Hf$_{7}$C$_{3}$ (R-3m, #166) by r²SCAN -> DOS within ~0.4 eV of E$_{F}$ 0.536 states/eV per atom
TaRuP (Pnma, #62), Ir$_\text{Ru}$ center, 1 of 8 replaced by OFR2 (remark: doubtful: it includes the strain energy of another functional's geometry) -> substitutional energy 0.2 eV
La$_{3}$Pt$_{2}$ (R-3, #148) by HSE -> DOS within ~0.4 eV of E$_{F}$ 0.784 states/eV per atom
TiMoSn (I4/mmm, #139), (110) surface plane, 6.7 Å thick film by HSE -> DOS within ~0.2 eV of E$_{F}$ 0.710 states/eV per atom
ordered CdSe$_{0.125}$Te$_{0.875}$ (R3m, #160), neutral Vac$_\text{Te}$ center (site 4 of 7), cell size N$_{atoms}$ = 48 by TASK -> theoretical largest eigenvalue gap in the neighborhood of the Fermi level 1.645 eV, theoretical energy gap between occupied and unoccupied states 1.645 eV
Cd$_{2}$Zn$_{3}$Hg$_{3}$S$_{2}$Te$_{6}$ (C2, #5) by TPSSh -> theoretical energy gap 0.9 eV
CuPd$_{6}$AuSn$_{4}$ (P-3m1, #164), Ag$_\text{Au}$ center, 1 of 4 replaced by r²SCAN -> cell length a 4.548 Å, lattice constant c 11.30 Å, ⟨d$_{NN}$⟩ (dopant site, 14-fold coordination) 2.989 Å, ΔV$_{atom}$/V$_{atom}$ 0.018 %
V$_{2}$Ru$_{3}$ (I4/mmm, #139), Mn$_\text{V}$ center, 1 of 10 replaced by r²SCAN -> substitutional energy 0.3 eV
La2Zn4SnGe3 (P-4m2) by r²SCAN+SOC -> DOS within ~0.4 eV of E$_{F}$ 0.372 states/eV per atom
CsAcS2 (R-3m), (11-20) surface, 6.6 Å film by HSEsol -> valence band maximum below the vacuum level 4.3 eV
Ti$_{8}$C$_{3}$N$_{2}$ (C2/m, #12), (110) surface plane, 15.4 Å thick film by HSE -> electron work function 3.2 eV
Mg$_{2}$TaPt$_{3}$ (P4/mmm, #123), (110) surface plane, 8.1 Å thick film by r²SCAN+SOC -> surface energy σ 1.9 J/m²
U$_{2}$W (I4/mmm, #139) by PBEsol+D3(BJ) -> DOS within ~0.2 eV of E$_{F}$ 2.133 states/eV per atom, average band velocity magnitude at E$_{F}$ 2.388 10⁵ m/s
Ba$_{6}$PtNi (P-31c, #163), Co$_\text{Pt}$ center, 1 of 4 replaced by DFT-LDA -> DOS within ~0.4 eV of E$_{F}$ 0.754 states/eV per atom
SrCuSi$_{3}$ (I4mm, #107), As$_\text{Si}$ center (5-fold site), 1 of 27 replaced by GGA-PBEsol -> substitutional energy 0.1 eV
Ti2Ni (I4/mmm), (101) surface, 14.2 Å film by GGA-PBEsol -> surface energy σ 2.5 J/m²